## Ni2AgCuAl2 [Amm2]
DFT (PBE) results
density of states within about 0.2 eV of the Fermi energy: 0.392 states/eV per atom

## PtSSe [P63mc], at a pressure of 1 GPa
r²SCAN+rVV10 results
density of states within about 0.2 eV of the Fermi energy: 0.563 states/eV per atom

## HfSnSe4 [R-3m]
DFT (PBE) results
density of states within about 0.2 eV of the Fermi energy: 0.346 states/eV per atom

## Ba2TiVS6 [P-3m1], (0001) in-plane biaxial strain of -2%
DFT (PBEsol) results
remark: doubtful
density of states within about 0.2 eV of the Fermi energy: 0.357 states/eV per atom
near-EF spin polarization: 52.22 %

## Ni3Sb [R-3m], lattice fixed to that of Ni3Ru
DFT (PBEsol) results
density of states within about 0.2 eV of the Fermi energy: 1.310 states/eV per atom
avg. Fermi velocity vF: 2.349 10⁵ m/s
near-EF spin polarization: -49.94 %
largest local spin magnetic moment μ_spin: 0.476 μ_B

## CuGaTe2 [R3m], on the lattice of CuAlTe2
DFT (PBE) results
density of states within about 0.2 eV of the Fermi energy: 0.201 states/eV per atom
avg. Fermi velocity vF: 3.551 10⁵ m/s

## Ti2NF2Cl [Pmmm]
DFT (PBE) results
density of states within about 0.2 eV of the Fermi energy: 0.426 states/eV per atom

## Hf2PtNiSi4 [Pm]
DFT-LDA results
density of states within about 0.2 eV of the Fermi energy: 0.336 states/eV per atom